Computed values

Calculations on CoCuSi2 in Pmn21 with MACE-MPA-0 (machine-learned potential) (remark: without LO-TO splitting) yield a maximum zone-center phonon frequency (no LO-TO splitting) of 345 cm-1.

Calculations on Al2AsGa3Sb4 in Imm2 with GGA-PBEsol (remark: without LO-TO splitting) yield a maximum zone-center phonon frequency (no LO-TO splitting) of 340 cm-1.

With MACE-MPA-0 (machine-learned potential), we obtain for ordered Mg0.8Cd0.2S in R3m (remark: without LO-TO splitting) a maximum zone-center phonon frequency (no LO-TO splitting) of 395 cm-1.

Calculations on AlGaInP3 in Imm2 with GGA-PBEsol (remark: without LO-TO splitting) yield a maximum zone-center phonon frequency (no LO-TO splitting) of 426 cm-1.